DFT results

| Compound | Symmetry | lab value | Theory | Remark | Result |
|---|---|---|---|---|---|
| Bi3Fe5O12 | Ia-3d | Bi3Fe5O12 (garnet, Ia-3d): saturation magnetisation 0.12 T (reactive ion beam sputtered film on Gd3ScGa5O12) | r2SCAN+U | - | site magnetic moment (max.) 3.97 μ_B; μ0M 0.23 T; E(lowest non-FM order) − E(FM) -209 meV per magnetic atom |
| Co3As | Cmcm | - | r2SCAN meta-GGA | the magnetic order is undecided | site magnetic moment (max.) 1.72 μ_B; μ0M 0.00 T; magnitude of the spin polarization at the Fermi level 0.00 %; E(lowest non-FM order) − E(FM) -1 meV per magnetic atom |